DFT results

With PBE, we obtain for ScPb2TaO6 (Imm2) (Pmm2 order with 100% unlike pairs) a directionally averaged hole effective mass (harmonic mean) of 0.546 m₀.